Simulation summary

## SrTiF6·2H2O (space group P21/c, no. 14)
r2SCAN meta-GGA results
DOS effective mass md* of the conduction band: 45 m_0
300 K effective density of conduction-band states NC: 7.7e+21 cm⁻³
E_CB2 − E_CB1: 0.00 eV
effective mass of a hole (m*h): 45 m_0
valence-band density-of-states effective mass: 21 m_0
valence band effective density of states Nv at room temperature: 2.5e+21 cm⁻³

## La5Si2BO13 (space group Pm)
r2SCAN meta-GGA results
DOS effective mass md* of the conduction band: 15 m_0
300 K effective density of conduction-band states NC: 1.4e+21 cm⁻³
E_CB2 − E_CB1: 0.02 eV
effective mass of a hole (m*h): 5.8 m_0
valence-band density-of-states effective mass: 7.1 m_0
valence band effective density of states Nv at room temperature: 4.8e+20 cm⁻³

## C16H8F3NS3 (space group P-1)
r2SCAN+rVV10 results
DOS effective mass md* of the conduction band: 3.8 m_0
300 K effective density of conduction-band states NC: 1.8e+20 cm⁻³
E_CB2 − E_CB1: 0.29 eV
effective mass of a hole (m*h): 4.4 m_0
valence-band density-of-states effective mass: 6.7 m_0
valence band effective density of states Nv at room temperature: 4.4e+20 cm⁻³

## PbBa4F10 (space group I4/mmm, no. 139)
r2SCAN meta-GGA results
DOS effective mass md* of the conduction band: 1.1 m_0
300 K effective density of conduction-band states NC: 2.9e+19 cm⁻³
E_CB2 − E_CB1: 1.55 eV
effective mass of a hole (m*h): 5.6 m_0
valence-band density-of-states effective mass: 4.9 m_0
valence band effective density of states Nv at room temperature: 2.7e+20 cm⁻³

## MgCoH3 (space group Pm-3m)
r2SCAN meta-GGA results
DOS effective mass md* of the conduction band: 5.2 m_0
300 K effective density of conduction-band states NC: 3e+20 cm⁻³
gap to the next-higher conduction band in the same spin channel: 1.86 eV
effective mass of a hole (m*h): 0.91 m_0
valence-band density-of-states effective mass: 6.9 m_0
valence band effective density of states Nv at room temperature: 4.6e+20 cm⁻³

## Os4Sr11O24 (space group C2/c, no. 15)
r2SCAN meta-GGA results
DOS effective mass md* of the conduction band: 5.5 m_0
300 K effective density of conduction-band states NC: 3.2e+20 cm⁻³
gap to the next-higher conduction band in the same spin channel: 0.00 eV
effective mass of a hole (m*h): 19 m_0
valence-band density-of-states effective mass: 12 m_0
valence band effective density of states Nv at room temperature: 1e+21 cm⁻³

## CoCsBr4 (space group I4122, no. 98)
r2SCAN+U+rVV10 results
DOS effective mass md* of the conduction band: 13 m_0
300 K effective density of conduction-band states NC: 1.1e+21 cm⁻³
gap to the next-higher conduction band in the same spin channel: 0.05 eV
effective mass of a hole (m*h): 4.3 m_0
valence-band density-of-states effective mass: 6.3 m_0
valence band effective density of states Nv at room temperature: 4e+20 cm⁻³

## C14H16FN5O3 (space group P-1, no. 2)
r2SCAN+rVV10 results
DOS effective mass md* of the conduction band: 4.7 m_0
300 K effective density of conduction-band states NC: 2.5e+20 cm⁻³
E_CB2 − E_CB1: 0.42 eV
effective mass of a hole (m*h): 8.4 m_0
valence-band density-of-states effective mass: 6.5 m_0
valence band effective density of states Nv at room temperature: 4.1e+20 cm⁻³

## Fr2PdP2 (space group Cmcm)
r2SCAN+rVV10 results
DOS effective mass md* of the conduction band: 1.7 m_0
300 K effective density of conduction-band states NC: 5.4e+19 cm⁻³
E_CB2 − E_CB1: 0.44 eV
effective mass of a hole (m*h): 1.1 m_0
valence-band density-of-states effective mass: 2.1 m_0
valence band effective density of states Nv at room temperature: 7.6e+19 cm⁻³

## Fe2Te3O9 (space group Pnma, no. 62)
r2SCAN+U results
DOS effective mass md* of the conduction band: 5.2 m_0
300 K effective density of conduction-band states NC: 3e+20 cm⁻³
gap to the next-higher conduction band in the same spin channel: 0.00 eV
effective mass of a hole (m*h): 3.1 m_0
valence-band density-of-states effective mass: 2.7 m_0
valence band effective density of states Nv at room temperature: 1.1e+20 cm⁻³

## TiMnK2S4 (space group Fddd, no. 70)
r2SCAN+rVV10 results
DOS effective mass md* of the conduction band: 2.9 m_0
300 K effective density of conduction-band states NC: 1.2e+20 cm⁻³
gap to the next-higher conduction band in the same spin channel: 0.29 eV
effective mass of a hole (m*h): 3.3 m_0
valence-band density-of-states effective mass: 5.1 m_0
valence band effective density of states Nv at room temperature: 2.9e+20 cm⁻³

## Tl3At2Br (space group Immm, no. 71)
r2SCAN+rVV10 results
DOS effective mass md* of the conduction band: 0.70 m_0
300 K effective density of conduction-band states NC: 1.5e+19 cm⁻³
E_CB2 − E_CB1: 0.95 eV
effective mass of a hole (m*h): 0.40 m_0
valence-band density-of-states effective mass: 0.78 m_0
valence band effective density of states Nv at room temperature: 1.7e+19 cm⁻³

## orthorhombic perovskite NbRbO3
r2SCAN meta-GGA results
DOS effective mass md* of the conduction band: 0.73 m_0
300 K effective density of conduction-band states NC: 1.6e+19 cm⁻³
E_CB2 − E_CB1: 0.35 eV
effective mass of a hole (m*h): 2.1 m_0
valence-band density-of-states effective mass: 4.1 m_0
valence band effective density of states Nv at room temperature: 2.1e+20 cm⁻³

## SO3 (space group Ama2)
r2SCAN+rVV10 results
DOS effective mass md* of the conduction band: 1.3 m_0
300 K effective density of conduction-band states NC: 3.9e+19 cm⁻³
E_CB2 − E_CB1: 2.23 eV
effective mass of a hole (m*h): 9.9 m_0
valence-band density-of-states effective mass: 21 m_0
valence band effective density of states Nv at room temperature: 2.4e+21 cm⁻³

## AcLa2Tl3S6 (space group C2/m, no. 12)
r2SCAN+rVV10 results
DOS effective mass md* of the conduction band: 4.9 m_0
300 K effective density of conduction-band states NC: 2.7e+20 cm⁻³
E_CB2 − E_CB1: 0.00 eV
effective mass of a hole (m*h): 0.45 m_0
valence-band density-of-states effective mass: 0.45 m_0
valence band effective density of states Nv at room temperature: 7.6e+18 cm⁻³

## TiTlNaO3 (space group C2/c, no. 15)
r2SCAN meta-GGA results
DOS effective mass md* of the conduction band: 0.74 m_0
300 K effective density of conduction-band states NC: 1.6e+19 cm⁻³
E_CB2 − E_CB1: 0.35 eV
effective mass of a hole (m*h): 1.1 m_0
valence-band density-of-states effective mass: 3.2 m_0
valence band effective density of states Nv at room temperature: 1.4e+20 cm⁻³

## OsYRa2O6 (space group Fm-3m, no. 225)
r2SCAN meta-GGA results
DOS effective mass md* of the conduction band: 1.3 m_0
300 K effective density of conduction-band states NC: 3.6e+19 cm⁻³
gap to the next-higher conduction band in the same spin channel: 0.58 eV
effective mass of a hole (m*h): 2.4 m_0
valence-band density-of-states effective mass: 3.5 m_0
valence band effective density of states Nv at room temperature: 1.6e+20 cm⁻³

## KBi(C2O4)2·5H2O (space group Fdd2, no. 43)
r2SCAN+rVV10 results
DOS effective mass md* of the conduction band: 7.9 m_0
300 K effective density of conduction-band states NC: 5.6e+20 cm⁻³
E_CB2 − E_CB1: 0.01 eV
effective mass of a hole (m*h): 2.8 m_0
valence-band density-of-states effective mass: 3.1 m_0
valence band effective density of states Nv at room temperature: 1.4e+20 cm⁻³

## BaCaAuSb (space group F-43m)
r2SCAN+rVV10 results
DOS effective mass md* of the conduction band: 1.1 m_0
300 K effective density of conduction-band states NC: 2.8e+19 cm⁻³
E_CB2 − E_CB1: 0.83 eV
effective mass of a hole (m*h): 0.29 m_0
valence-band density-of-states effective mass: 1.5 m_0
valence band effective density of states Nv at room temperature: 4.5e+19 cm⁻³

## TbK3Cl6 (space group P21/c, no. 14)
r2SCAN+rVV10 results
DOS effective mass md* of the conduction band: 10 m_0
300 K effective density of conduction-band states NC: 8e+20 cm⁻³
E_CB2 − E_CB1: 0.00 eV
effective mass of a hole (m*h): 16 m_0
valence-band density-of-states effective mass: 20 m_0
valence band effective density of states Nv at room temperature: 2.3e+21 cm⁻³

## PdCs2I6 (space group I4/mmm, no. 139)
r2SCAN+rVV10 results
DOS effective mass md* of the conduction band: 0.37 m_0
300 K effective density of conduction-band states NC: 5.6e+18 cm⁻³
E_CB2 − E_CB1: 0.83 eV
effective mass of a hole (m*h): 1.2 m_0
valence-band density-of-states effective mass: 3.2 m_0
valence band effective density of states Nv at room temperature: 1.4e+20 cm⁻³

## tavorite LiFePO5H
r2SCAN+U results
DOS effective mass md* of the conduction band: 22 m_0
300 K effective density of conduction-band states NC: 2.6e+21 cm⁻³
gap to the next-higher conduction band in the same spin channel: 0.02 eV
effective mass of a hole (m*h): 5.9 m_0
valence-band density-of-states effective mass: 9.5 m_0
valence band effective density of states Nv at room temperature: 7.4e+20 cm⁻³

## CePbLi2Se4 (space group P2/m, no. 10)
r2SCAN meta-GGA results
DOS effective mass md* of the conduction band: 28 m_0
300 K effective density of conduction-band states NC: 3.7e+21 cm⁻³
E_CB2 − E_CB1: 0.00 eV
effective mass of a hole (m*h): 0.87 m_0
valence-band density-of-states effective mass: 2.3 m_0
valence band effective density of states Nv at room temperature: 8.9e+19 cm⁻³

## CsCmS2 (space group R-3m, no. 166)
r2SCAN+rVV10 results
DOS effective mass md* of the conduction band: 0.91 m_0
300 K effective density of conduction-band states NC: 2.2e+19 cm⁻³
gap to the next-higher conduction band in the same spin channel: 0.34 eV
effective mass of a hole (m*h): 1.1 m_0
valence-band density-of-states effective mass: 2.1 m_0
valence band effective density of states Nv at room temperature: 7.4e+19 cm⁻³

## La2AgCuO2Se2 (space group P-4m2)
r2SCAN meta-GGA results
DOS effective mass md* of the conduction band: 0.32 m_0
300 K effective density of conduction-band states NC: 4.5e+18 cm⁻³
E_CB2 − E_CB1: 0.57 eV
effective mass of a hole (m*h): 0.83 m_0
valence-band density-of-states effective mass: 1.8 m_0
valence band effective density of states Nv at room temperature: 6.2e+19 cm⁻³

## C15H14O4 (space group P-1, no. 2)
r2SCAN+rVV10 results
DOS effective mass md* of the conduction band: 7.4 m_0
300 K effective density of conduction-band states NC: 5.1e+20 cm⁻³
E_CB2 − E_CB1: 0.06 eV
effective mass of a hole (m*h): 35 m_0
valence-band density-of-states effective mass: 16 m_0
valence band effective density of states Nv at room temperature: 1.6e+21 cm⁻³

## CrMnTlCl6 (space group P312, no. 149)
r2SCAN+U+rVV10 results
DOS effective mass md* of the conduction band: 2.2 m_0
300 K effective density of conduction-band states NC: 8.3e+19 cm⁻³
gap to the next-higher conduction band in the same spin channel: 0.21 eV
separation between the spin-up and spin-down conduction band minima: 1.33 eV
effective mass of a hole (m*h): 1.6 m_0
valence-band density-of-states effective mass: 1.5 m_0

## ZnCs6Br8 (space group R-3, no. 148)
r2SCAN+rVV10 results
DOS effective mass md* of the conduction band: 0.62 m_0
300 K effective density of conduction-band states NC: 1.2e+19 cm⁻³
E_CB2 − E_CB1: 1.18 eV
effective mass of a hole (m*h): 13 m_0
valence-band density-of-states effective mass: 16 m_0
valence band effective density of states Nv at room temperature: 1.6e+21 cm⁻³

## NaLiThS3 (space group P21/m)
r2SCAN meta-GGA results
DOS effective mass md* of the conduction band: 1.3 m_0
300 K effective density of conduction-band states NC: 3.6e+19 cm⁻³
E_CB2 − E_CB1: 0.25 eV
effective mass of a hole (m*h): 1.6 m_0
valence-band density-of-states effective mass: 4.9 m_0
valence band effective density of states Nv at room temperature: 2.7e+20 cm⁻³

## MgI2·8H2O (space group Cmce, no. 64)
r2SCAN+rVV10 results
DOS effective mass md* of the conduction band: 0.41 m_0
300 K effective density of conduction-band states NC: 6.5e+18 cm⁻³
E_CB2 − E_CB1: 1.48 eV
effective mass of a hole (m*h): 2.9 m_0
valence-band density-of-states effective mass: 2.9 m_0
valence band effective density of states Nv at room temperature: 1.2e+20 cm⁻³

## Tm2LaCs3Te6 (space group C2/m, no. 12)
r2SCAN+rVV10 results
DOS effective mass md* of the conduction band: 1.3 m_0
300 K effective density of conduction-band states NC: 3.5e+19 cm⁻³
E_CB2 − E_CB1: 0.25 eV
effective mass of a hole (m*h): 0.62 m_0
valence-band density-of-states effective mass: 1.2 m_0
valence band effective density of states Nv at room temperature: 3.1e+19 cm⁻³

## Cd3As2O8 (space group P21/c, no. 14)
r2SCAN meta-GGA results
DOS effective mass md* of the conduction band: 0.32 m_0
300 K effective density of conduction-band states NC: 4.5e+18 cm⁻³
E_CB2 − E_CB1: 1.50 eV
effective mass of a hole (m*h): 4.4 m_0
valence-band density-of-states effective mass: 5.9 m_0
valence band effective density of states Nv at room temperature: 3.6e+20 cm⁻³